Simulation summary

r2SCAN+rVV10 gives orthorhombic TiWO4 (Cmmm) a spin polarisation of the current, negative for the minority spin of 0.00 %, a root-mean-square Fermi velocity of 2.53 10⁵ m/s, a lowest plasma frequency of any direction of 2.28 eV, a resistivity times mean free path of 19.5 10⁻¹⁶ Ω m², a resistivity times mean free path, along the best axis of 16.3 10⁻¹⁶ Ω m² and a resistivity times mean free path, along the worst axis of 22.9 10⁻¹⁶ Ω m². DFT-r2SCAN gives the (112) facet of tetragonal CaMg8Ag4 (I4/mmm) a work function of 3.68 eV. Boltzmann equation in the hybrid HSE06 predicts that hexagonal CsSiAsTe (P6_3mc) (temperature: 300) has a mean lattice thermal conductivity at 300 K by the Boltzmann equation in HSE06 of 0.72 W/(m K), a lattice thermal conductivity in its worst direction at 300 K by the Boltzmann equation in HSE06 of 0.25 W/(m K), a ratio of the best direction's lattice thermal conductivity to the worst's at 300 K by the Boltzmann equation in HSE06 of 6.71, a mean width of the phonons, as a share of their frequency, at 300 K by the Boltzmann equation in HSE06 of 3.95 % and a share of the lattice thermal conductivity that is tunnelling between modes at 300 K by the Boltzmann equation in HSE06 of 13.14 %. DFT-HSE06 gives spinel MgCo2O4 (temperature: 300) a lattice thermal conductivity along c at 300 K by the Boltzmann equation in HSE06 of 72.05 W/(m K).